Computed values

| crystal | symmetry | system | method | longest Sn–X distance (X = first-shell neighbor) [Å] | relative volume change [%] |
|---|---|---|---|---|---|
| SnZnO2 | #11 | at 15 GPa | r2SCAN+D3(BJ) | 2.196 | -15.35 |
| Ti3Sn | #63 | at 4 GPa | r2SCAN | 3.023 | -2.968 |